Calculated properties

commensurately grown Si0.5Ge0.5 on the (001) surface of silicon, Si atom (bonded to 2 Si at 2.36 Å and 1 Ge at 2.47 Å; 2.1 Å from the defect's centre; 0.7 Å into the Si from the interface) at a Ge vacancy (charge -1; spin moment 1 μB; 0.7 Å into the Si0.5Ge0.5 from the interface) in a stack by r2SCAN ΔSCF on HSE06 geometries (remark: atoms' shifts narrowly missed their lab check; one small model of the interface; the mean of any spin-split line; includes a wider rearrangement of the stack; atoms move off their sites; the frozen core made Si's shifts 12% too large in test molecules) -> core-level Si 2p binding-energy shift (relative to the same atom without the defect) -0.92 eV
cubic BN (F-43m) with a 6.25% C fraction on the N sublattice (5.3×10²¹ cm⁻³), regularly spaced neutral dopants, constrained to the pristine r2SCAN cell, no SO coupling by LAK on r2SCAN geometries (remark: not checked against measurements) -> calculated band gap of the undoped host 5.528 eV
clean (0001) surface of cobalt, surface Co atom (bonded to 9 Co, and to O of the adsorbate; 0.1 Å above the adsorbate-free surface's top heavy atom) beside the adsorbed product of the step OMe* → H2C=O* + H* (earlier: OMe is adsorbed alone), surface concentration Γ = 1.19 nm⁻² by r2SCAN ΔSCF on r2SCAN+rVV10 geometries (remark: its calibration, in a metal, may not carry over; the product may have lower forms; about the mean of a spin-split line) -> core-level Co 2p3/2 binding energy (from the Fermi level, calibrated to one measured line) 778.40 eV
Si–O bond cleavage in SiF3-OSiH3 (a cluster model of SiO2) by F⁻ in aqueous solution, 1 additional explicit water molecule(s), 1 M etchant, competing associative route other than the lowest path found by PBE0-D3(BJ)/SMD//B3LYP-D4 (remark: this method missed its lab check; rough, as a constrained structure stands in for a saddle; with so few waters the barrier may be far off) -> Gibbs energy barrier at 25 °C (largest rise from the reactants or any minimum reached first) 77.7 kJ/mol
amorphous indium gallium oxide with an atomic In:Ga ratio of 1:2, In atom (with a share of the trapped electrons; neighbours O at 2.09, 2.22, 2.28 and 2.32 Å; nearest metal In at 2.69 Å; 5.01 Å from the defect) at interstitial H (charge -1; as a hydroxyl; nearest metals Ga at 2.4 Å, Ga at 2.6 Å, In at 2.7 Å, Ga at 2.9 Å and In at 2.9 Å) by DFT-r2SCAN (remark: a learned potential made the glass; metals trap two of the electrons, and in HSE06 such forms are almost never as stable as charge +1; includes a lasting rearrangement of the glass) -> gain of s electrons in the atom's sphere (relative to the same atom without the defect) 0.15
MgZnO2 (Pmc21, no. 26), substitutional Ir impurity at the Mg site, ordered alloy, under the most favorable growth conditions for the defect, Δμ_Ir = 0 eV and Δμ_Mg = -4.52 eV relative to the elemental phases by r2SCAN with HSE06 band edges (remark: the host itself is unstable; the chemical potentials are unsure; not checked against measurements) -> formation energy with Fermi level at valence band top (charge +2) -0.72 eV, formation energy with Fermi level at valence band top (charge +1) 1.00 eV, formation energy with Fermi level at valence band top (charge 0) 3.66 eV, formation energy with Fermi level at valence band top (charge -1) 7.38 eV, formation energy with Fermi level in mid gap 2.93 eV
isolated rhodium atom adsorbed on pristine monoclinic WO3(001), prior to any reaction with the substrate by DFT-PBEsol (remark: the same calculation in r2SCAN+rVV10 missed its lab check) -> binding energy against the free atom (positive if bound) 3.92 eV
gas-phase dissociative electron attachment e⁻ + NbF4(NEtMe) → NbF3(NEtMe) + F⁻ by PBE0-D3(BJ)//ωB97X-D3(BJ) (remark: not checked against measurements) -> thermochemical threshold energy at 0 K 1.92 eV
amorphous In-Ga-Zn oxide (In:Ga:Zn = 5:1:3), O atom (neighbours Zn at 1.98 Å (which has 4 O), In at 2.19 Å (5 O), In at 2.30 Å (4 O), In at 2.34 Å (6 O); 3.65 Å from the defect) at an O vacancy (charge 0; the missing O was bonded to 2 In and 2 Zn; nearest metals Zn at 1.5 Å, In at 1.9 Å, In at 2.0 Å, Zn at 2.9 Å and Zn at 3.5 Å), 1 eV broadening, energy scale calibrated to ZnO's measured peak by r2SCAN with a full core hole (remark: not checked against measurements; a learned potential made the glass; the structure isn't a minimum in HSE06) -> peak cross-section of the O K-edge absorption (1st of 3 peaks) 0.89 Mb, peak cross-section of the O K-edge absorption (2nd of 3 peaks) 0.85 Mb, peak cross-section of the O K-edge absorption (3rd of 3 peaks) 0.43 Mb
W(110) loaded with 14.2 O per nm², starting from the bare surface, one impact of a neutral 25 eV Ar atom, perpendicular incidence, aimed 0.1 Å off the highest W atom, path 1.59 Å from O (1.2 Å above the top) and 1.61 Å from O (1.2 Å above the top), substrate at 0 K, depths from the host's highest atom, positive downward, negative above by r2SCAN molecular dynamics (remark: one trajectory, not a mean) -> depth of the projectile (at 1.2 fs) -4.26 Å, depth of the projectile (at 7.1 fs) -3.61 Å, depth of the projectile (at 13 fs) -2.97 Å, depth of the projectile (at 19.1 fs) -2.35 Å, depth of the projectile (at 27.2 fs) -1.72 Å, depth of the projectile (at 30.4 fs) -1.61 Å
a-Ga2O3, O atom (bonded to 3 Ga at 1.87 to 1.92 Å) (the lower in coupling of 2 such), quenched sample no. 8, free of defects by HSE06 on r2SCAN geometries (remark: such values missed their lab check; a learned potential made the glass) -> quadrupole coupling C_Q of ¹⁷O 4.14 MHz
freestanding (100) film of cubic-phase CeO2 (fluorite, space group Fm-3m) with a thickness of 6 cation layers, surface oxygen replaced by chlorine (2 Cl per O), 1 O exchanged per side per 29 Å² by r2SCAN+rVV10 (remark: not checked against measurements) -> spacing between cation layers 1 and 2 (counted from the surface, mean of both faces) 2.687 Å, spacing between cation layers 2 and 3 (counted from the surface, mean of both faces) 2.718 Å, spacing between cation layers 3 and 4 (counted from the surface, mean of both faces) 2.713 Å
dissociation of adsorbed CH3CH(CH3)OH into adsorbed CH3CH(CH3)O and H on (CH3)3CN-precovered Mo(110) (2.9 (CH3)3CN per nm²), 1.75 nm² surface supercell by harmonic transition-state theory on RPBE//rev-vdW-DF2 (remark: any barrier to entering the layer is left out; may be too fast, as any rise to the separated fragments isn't counted) -> log10 of the reaction probability per collision from the gas (300 °C, if the layer doesn't block it) -16.7
Mo2C (Pbcn), dissolved Mg, rich limits set by the pure elements or spontaneous vacancies, ignoring other compounds by RPBE on r2SCAN geometries (remark: not checked against measurements) -> equilibrium activation energy of diffusion as an interstitial, from its most stable site (Mo-rich) 5.71 eV, equilibrium activation energy of diffusion as an interstitial, from its most stable site (C-rich) 5.98 eV
CCHCHCHO* dissociation to CHCHCHC* + O* at the (111) surface of platinum by rev-vdW-DF2 (remark: not checked against measurements) -> reaction energy (each species adsorbed separately) 0.49 eV
hafnon (hafnium orthosilicate), substitutional B impurity at the Si site neighboring a substitutional F impurity at the O site, charge +1, spin 1/2, about Cs symmetry, nucleus: O with 1 Si at 1.63 Å and 2 Hf at 2.09 to 2.34 Å, 2.85 Å from the atom with the most spin, mean of 2 alike by DFT-HSE06 (remark: the sign means little, as η is near 1) -> quadrupole coupling eQVzz/h of ¹⁷O 2.81 MHz, field-gradient asymmetry η 0.99
amorphous indium zinc oxide with an atomic In:Zn ratio of 2:1, O atom (bonded to 3 In and 1 Zn; 3.97 Å from the defect) at interstitial H (charge -1; as H on metal; nearest metals Zn at 1.8 Å, In at 1.9 Å, Zn at 2.3 Å, Zn at 2.9 Å and In at 3.5 Å) by DFT-r2SCAN (remark: not checked against measurements; a learned potential made the glass; usually not the lowest form at this charge; without the cell's charged background, about 0.2 eV higher per unit of positive charge; with the core hole its sign may differ) -> initial-state O 1s binding-energy shift (relative to its element's mean in the defect-free film) -0.65 eV, initial-state O 1s binding-energy shift (relative to the same atom without the defect) -0.31 eV
(10-10) face of AlN whose topmost Al atoms each carry one OH and whose topmost N atoms each carry one H, band of the bend of OH bonded to Al (2 modes per cell) at the reacting site after the step O-H* + HfCl4 → O-HfCl3* + HCl, 0.9 nm² supercell by rev-vdW-DF2 (remark: not checked against measurements; the product may have lower forms) -> infrared intensity (per cell, field normal to the surface) 62 km/mol
flat-held layered hexagonal ZnO containing S substituents on 2.08% of anion sites, Zn48O47S supercell, cell shape and volume relaxed to zero stress by DFT-r2SCAN (remark: not checked against measurements) -> lattice constant a 3.427 Å, lattice constant c 4.509 Å
single H₂O (molecular or dissociated into 2 OH) in a-InGaO (In:Ga = 1:5), at a site beside a void where it rests at charge 0 as two hydroxyls, with O bonded to Ga at 1.97 Å, Ga at 2.12 Å, and O bonded to Ga at 1.93 Å, In at 2.17 Å by DD-PBE0 (remark: a learned potential made the glass; not checked against measurements, and a related check on crystals missed; one site in one model) -> energy as two hydroxyls less that as the whole molecule -0.21 eV
SiO2 on Si0.5Ge0.5(001) strained to Si, Si dangling bond (backed by two Si and one Ge, a centre of the Pb family) near the interface, 0.9 Å into the Si0.5Ge0.5 from interface 1, total charge 0, reaction: Si-H + H′2 → Si-H′ + HH′ by r2SCAN+rVV10 (remark: one path at one site in one model; the same calculation in HSE06 missed its lab check) -> forward barrier 2.47 eV
α-cristobalite SiO2(101) with 4.9 single silanols per nm², surface O atom (bonded to H and Si, and to Ga of the adsorbate; donating an H bond to O; level with the adsorbate-free surface's top heavy atom) beside intact adsorbed Ga(iPr)3, coverage 0.61 per nm² by r2SCAN on r2SCAN+rVV10 geometries -> Bader charge of O (ground state) -1.48 e, Bader charge of O (with the core hole, counting its charge) -0.93 e
uncovered (110) surface of TiO2 in the rutile structure, ligand transfer O* + MoF6 → O-MoF5* + F*, which hands F to a top Ti atom (originally bonded to 5 O), surface unit cell of 1.15 nm² by HSE06-D3(BJ)//r2SCAN+rVV10 (remark: not checked against measurements; a barrierless path may exist; its electronic state is in doubt; sensitive to the slab's thickness) -> activation barrier (from the adsorbed state) 0.39 eV, overall barrier (largest rise from any state to a later one) 0.39 eV
interstitial metal atom, Ti, in organosilicate low-k dielectric (SiCOH) with [CH3]/[Si] = 2/3, mean of per-cell minimum-energy sites by DD-PBE0 on r2SCAN geometries (remark: not checked against measurements; the glass is a bond-switching model; this method may prefer other sites) -> transition level above valence band (+1/0) 6.47 eV
the gas-phase ligand exchange Pt(CH2CHCH2)2 + AlH3 → PtH(CH2CHCH2) + AlH2(CH2CHCH2) by CCSD(T)//ωB97X-D3(BJ) (remark: not checked against measurements) -> reaction enthalpy at 298 K 95.8 kJ/mol
interstitial H in amorphous In-Zn oxide (In:Zn = 1:2), 156-atom sample no. 4, Fermi level at the conduction band minimum, against ½H2 by DFT-r2SCAN (remark: a learned potential made the glass; the activation energy is too high, to judge by measurements) -> lowest formation energy plus long-range migration barrier (charge +1) -0.26 eV
initially clean cubic TaN(100) with 2.6 nm⁻² of N replaced, each by 2 O, removal of one surface atom as NO(g), surface unit cell of 0.77 nm² by RPBE//r2SCAN+rVV10 (remark: not checked against measurements; a rebuilt layer, which a real surface needn't reach; an upper bound; r2SCAN+rVV10's magnetism here may be an artefact; the starting surface has a lower form) -> removal energy (at the easiest site found, with any ligands taken from the surface) 6.70 eV
trigonal tellurium (P3121, no. 152), P interstitial defect by DFT-HSE06 -> distance from the P atom to its nearest neighbour, Te (charge +3) 2.46 Å
β-silicon nitride, substitutional Ti impurity at the Si site neighboring a H interstitial defect, net magnetization 0 μB (q = +1), 1 μB (q = 0), metastable geometry for q = 0 by DFT-HSE06 -> mass-weighted displacement ΔQ between the charge states (+1/0) 1.11 amu^½ Å, largest displacement of an atom between the charge states (+1/0) 0.11 Å
a-InGaZnO4 at a low density of 5.24 g/cm³, O atom (bonded to 1 Ga and 2 Zn; 2.98 Å from the defect) at an O vacancy (charge +2; the missing O was bonded to 1 In, 1 Ga and 1 Zn; nearest metals Ga at 2.4 Å, In at 2.5 Å, Zn at 2.6 Å, Ga at 2.8 Å and Zn at 3.3 Å) by DFT-r2SCAN (remark: such values missed their lab check; a learned potential made the glass; the sign means little, as η is near 1) -> quadrupole coupling C_Q of ¹⁷O 3.65 MHz, field-gradient asymmetry η 0.99
isolated Cr adatom on Ta(110) by RPBE (remark: the same calculation in r2SCAN+rVV10 missed its lab check on barriers) -> hopping diffusion barrier in the easiest direction 0.289 eV
Si–Si cleavage step in silicon wet etching by aqueous HF2⁻ with NH4⁺ (cluster model SiHF2-SiH3), with 3 extra water molecules treated explicitly, 1 mol L⁻¹ preassembled etchant, via an associative pathway by ωB97M-V/C-PCM//B3LYP-D4 (remark: this method missed its lab check) -> Gibbs energy of the reactant complex relative to the separated reactants (25 °C) 22.8 kJ/mol, Gibbs energy of the first transition state relative to the separated reactants (Si-F forms, 25 °C) 26.0 kJ/mol, Gibbs energy of the first intermediate relative to the separated reactants (adduct, 25 °C) 1.9 kJ/mol, Gibbs energy of the second transition state relative to the separated reactants (Si-F forms and H transfer, 25 °C) 46.2 kJ/mol, Gibbs energy of the second intermediate relative to the separated reactants (adduct, 25 °C) 41.7 kJ/mol, Gibbs energy of the third transition state relative to the separated reactants (Si-Si breaks, 25 °C) 76.7 kJ/mol